Calculated properties

Li2Mg2US6 in C2/m was studied in r2SCAN shifted to the HSE06 gap, where its index of refraction at 589 nm for light polarized perpendicular to the ab-plane equals 2.57, its index of refraction for a-polarized light (589 nm) equals 2.70 and its RI at 589 nm (along b) equals 2.80.

Within r2SCAN shifted to the HSE06 gap, Na2Cu2PaSe4 in C2/m is found to have a 589 nm index of refraction with vibration direction nearly normal to (001) of 2.57, an index of refraction at 38° to the b-axis for a wavelength of 589 nm of 2.78 and a refractive index n at 38° from [100] (λ = 589 nm) of 2.80.

YAgTe2 in P2_1/c, monoclinic was studied in r2SCAN+rVV10 shifted to the HSE06 gap, where its refractive index n at 29° from [100] (λ = 589 nm) equals 3.59, its refractive index at 589 nm at 27° to the c axis equals 3.81 and its RI at 589 nm (along b) equals 4.05.

Within r2SCAN+rVV10 shifted to the HSE06 gap, ScSAt in Pmmn, orthorhombic is found to have an index of refraction for a-polarized light (589 nm) of 2.95, a RI at 589 nm (along b) of 2.66 and a refractive index along the c axis at 589 nm of 2.67.

Within r2SCAN shifted to the HSE06 gap, GaOF in P41212 is found to have a refractive index perpendicular to the c axis at 589 nm of 1.66 and a refractive index along the c axis at 589 nm of 1.71.

Within r2SCAN shifted to the HSE06 gap, CsLiFeS2 in Cmme is found to have an index of refraction for a-polarized light (589 nm) of 3.09, a RI at 589 nm (along b) of 2.13 and a refractive index along the c axis at 589 nm of 2.20.

Within r2SCAN shifted to the HSE06 gap, SrTaO2N in Pc is found to have a refractive index n at 22° from [100] (λ = 589 nm) of 2.44, a RI at 589 nm (along b) of 2.47 and a refractive index at 589 nm at 57° to the c axis of 2.66.

Within r2SCAN+rVV10 shifted to the HSE06 gap, C26H26Br2O2P2 in P-1, triclinic is found to have a refractive index at 589 nm at 26° to the c axis of 1.70, a refractive index n at 34° from [100] (λ = 589 nm) of 1.83 and an index of refraction at 11° to the b-axis for a wavelength of 589 nm of 1.94.